InNbS2Se2 [P3m1] was studied in DFT-PBE (remark: doubtful: it includes the strain energy of another functional's geometry), where its E_form equals -0.46 eV atom⁻¹.

RuIrCo₂ [P4/mmm, #123] was studied in DFT-PBE (remark: doubtful: it includes the strain energy of another functional's geometry), where its E_form equals 0.11 eV atom⁻¹.